First-principles data

PBEsol on HSE06 geometries run on w-AlN, substitutional Sb impurity at the N site (SbN), charge +2, spin 1, about Cs symmetry, nucleus: Al with 4 N at 1.87 to 2.04 Å, 1 Sb at 2.56 Å and 3 Al at 2.57 to 2.58 Å, 2.56 Å from the atom with the most spin finished: ²⁷Al quadrupolar coupling constant = 10.2 MHz, atomic spin population (Voronoi partitioning) = 0.060 electrons
r2SCAN on HSE06 geometries run on alpha-Al2O3, substitutional Hf impurity at the Al site complexed with a substitutional Hf impurity at the Al site (HfAl–HfAl), charge -1, spin 1/2, about Ci symmetry, nucleus: Al with 6 O at 1.74 to 2.05 Å, 3.34 Å from the atom with the most spin, mean of 2 alike finished: ²⁷Al quadrupolar coupling constant = -9.78 MHz, atomic spin population (Voronoi partitioning) = 0.004 electrons